| Compound | Method | Remark | Hopping barrier along the step's foot [eV] |
|---|---|---|---|
| single Mo adatom at a densely packed step edge of Au(100) | GGA-PBEsol | the same calculation in r2SCAN+rVV10 missed its lab check on barriers; the adatom is metastable, as it's lower once it enters or rearranges the surface | 0.605 |